Calculated properties

Sc4CuC2S (P-6m2) by DFT (r2SCAN) → interband ε2 (3 eV) 12, interband ε2 (5 eV) 6.6
Ba<sub>2</sub>InAsO (#11) by r2SCAN+rVV10 → elastic constant (C44) 30.7 GPa, elastic constant (C55) 15.7 GPa, elastic constant (C66) 26.2 GPa, elastic constant (C15) -4.6 GPa, elastic constant (C25) 6.6 GPa, elastic constant (C35) 1.0 GPa
BaCaZn2Si2 (P-3m1) by DFT (r2SCAN) → mean interband ε2 from 800 to 2500 nm 12
BaMn3As3 (P63/m) by DFT (r2SCAN) → field gradient Vzz (Ba) 3.28 ×10²¹ V/m², field gradient's asymmetry (Ba) 0.00, quadrupole coupling size (Ba) 18.7 MHz, highest NQR line (Ba) 9.35 MHz, field gradient Vzz (Mn) 2.02 ×10²¹ V/m², field gradient's asymmetry (Mn) 0.27
Sr<sub>3</sub>TcH<sub>7</sub> (#194) by DFT (r2SCAN) → field gradient Vzz (Tc) 2.63 ×10²¹ V/m², field gradient's asymmetry (Tc) 0.00, quadrupole coupling size (Tc) 8.21 MHz, highest NQR line (Tc) 1.37 MHz
KH<sub>2</sub>C<sub>10</sub>O<sub>8</sub>S<sub>4</sub> (#2) by DFT (r2SCAN) → wavelength (dip in reflectance) 480 nm, reflectance (dip in reflectance) 9 %
La<sub>6</sub>SiSb<sub>2</sub>Se<sub>3</sub> (#12) by r2SCAN+rVV10 → states at the Fermi level 0.35 per eV per atom
Zr<sub>2</sub>CoB<sub>6</sub> (#55) by DFT (r2SCAN) → elastic constant (C11) 574 GPa, elastic constant (C12) 102 GPa, elastic constant (C13) 100 GPa, elastic constant (C22) 579 GPa, elastic constant (C23) 103 GPa, elastic constant (C33) 391 GPa
Na<sub>3</sub>CoF<sub>7</sub> (#8) by r2SCAN+U shifted to the HSE06 gap → refractive index at 589 nm (at 22° from c) 1.62, refractive index at 589 nm (along b) 1.70, refractive index at 589 nm (at 48° from a) 4.09
Cr<sub>2</sub>Ir<sub>3</sub>B<sub>5</sub> (#44) by DFT (r2SCAN) → electrons per atom (filled shells, Cr 3d) 5.0, band centre from the Fermi level (filled shells, Cr 3d) -2.61 eV, electrons per atom (filled shells, Ir 5d) 7.8, band centre from the Fermi level (filled shells, Ir 5d) -3.92 eV, electrons per atom (filled shells, B 2p) 2.5, band centre from the Fermi level (filled shells, B 2p) -5.17 eV
C<sub>32</sub>H<sub>36</sub>N<sub>2</sub> (#2) by r2SCAN+rVV10 → bulk modulus 12 GPa
Ni<sub>2</sub>PdAl<sub>3</sub> (#123) by DFT (r2SCAN) → unscreened plasma energy of free electrons 7.05 eV, least unscreened plasma energy over polarisations 6.63 eV, lowest plasmon 18.18 eV, plasmonic quality −ε1/ε2 at 633 nm 0.29, sunlight absorbed by an opaque piece 35 %, daylight through a 10 nm film 51 %
Tl<sub>3</sub>Ca<sub>2</sub>HgF<sub>9</sub> (#164) by DFT (r2SCAN) → electron mass (in the ab plane) 1.1 m_e, electron mass (along c) 0.74 m_e
Rh<sub>2</sub>In<sub>9</sub> (#14) by DFT (r2SCAN) → plasma frequency 3.32 eV, rms Fermi velocity 5.49 ×10⁵ m/s, resistivity times mean free path 26.4 ×10⁻¹⁶ Ω m², lowest plasma frequency 2.70 eV, highest plasma frequency 3.71 eV, resistivity times mean free path along best axis 22.0 ×10⁻¹⁶ Ω m²
Rb4NaHg3F12 (Im-3m) by DFT (r2SCAN) → bulk modulus 48 GPa
NaSn<sub>2</sub>F<sub>5</sub> (#133) by DFT (r2SCAN) → electron density of states mass 1.1 m_e, effective density of conduction states at 300 K 3e+19 per cm³, distance to the next conduction band 0.36 eV, hole mass 1.9 m_e, hole density of states mass 5.7 m_e, effective density of valence states at 300 K 3.4e+20 per cm³
Ni12Ga3Sn (P4/mmm) by DFT (r2SCAN) → field gradient Vzz (Sn) 2.01 ×10²¹ V/m², field gradient's asymmetry (Sn) 0.00
K<sub>2</sub>Y<sub>2</sub>PaSe<sub>6</sub> (#12) by r2SCAN+rVV10 shifted to the HSE06 gap → refractive index at 589 nm (perpendicular to the ab plane) 2.16, refractive index at 589 nm (along b) 2.49, refractive index at 589 nm (along a) 2.50
NbCoSi (#129) by DFT (r2SCAN) → mean interband ε2 from 800 to 2500 nm 39
BaCuPS<sub>4</sub> (#82) by r2SCAN+rVV10 → theoretical least direct gap 2.31 eV
La5CdSi2 (I4/mcm) by DFT (r2SCAN) → resistivity times mean free path along worst axis 34.0 ×10⁻¹⁶ Ω m²
Tl<sub>2</sub>Ba<sub>2</sub>CuO<sub>6</sub> (#64) by hybrid DFT (HSE06) → theoretical least direct gap 1.17 eV
Co<sub>2</sub>Pt (#71) by DFT (r2SCAN) → reflectance (450 nm) 62 %, reflectance (550 nm) 65 %, reflectance (633 nm) 63 %, reflectance (650 nm) 65 %
NaMnCl4 (C2/c) by r2SCAN+U+rVV10 → electron mass within layers 6.5 m_e, electron density of states mass 6.5 m_e, effective density of conduction states at 300 K 4.1e+20 per cm³, distance to the next conduction band of its spin 0.00 eV, hole mass 5.3 m_e, hole mass within layers 5.7 m_e
Sr<sub>2</sub>Zn(SeO<sub>3</sub>)<sub>3</sub> (#2) by hybrid DFT (HSE06) → theoretical least direct gap 5.49 eV, theoretical band gap with spin-orbit coupling 5.44 eV
U<sub>2</sub>V<sub>2</sub>O<sub>11</sub> (#14) by r2SCAN shifted to the HSE06 gap → refractive index at 589 nm (at 4° from c) 1.91, refractive index at 589 nm (along b) 2.02, refractive index at 589 nm (nearly perpendicular to the bc plane) 2.03
Nb6CrRu5 (Cmmm) by DFT (r2SCAN) → nearest neighbours (Nb–Cr) 2.65 Å, nearest neighbours (Nb–Ru) 2.68 Å
Sr<sub>12</sub>MgGa<sub>6</sub> (#204) by DFT (r2SCAN) → magnetisation 0.007 T, spin polarisation at Fermi level 37 %
YRu<sub>2</sub>AlC (#63) by DFT (r2SCAN) → colour CIELAB (L*) 76, colour CIELAB (a*) 2, colour CIELAB (b*) 1, colour CIELAB (C*) 3
Ba2ZnHfSe5 (Cmc21) by r2SCAN+rVV10 → hole mass (along a) 0.80 m_e, hole mass (along c) 1.2 m_e, hole mass (along b) 1.5 m_e
Ti3Pd4 (R-3) by DFT (r2SCAN) → mean Bader basin volume (Ti) 10.0 Å³, mean Bader basin volume (Pd) 19.7 Å³
TiFeNiZn (#216) by DFT (r2SCAN) → colour CIELAB (L*) 78, colour CIELAB (a*) 2, colour CIELAB (b*) -4, colour CIELAB (C*) 4